Computed values

According to r2SCAN, LiNbO3-type FeInO3 (space group R3c) has a formation energy of -1.72 eV/atom.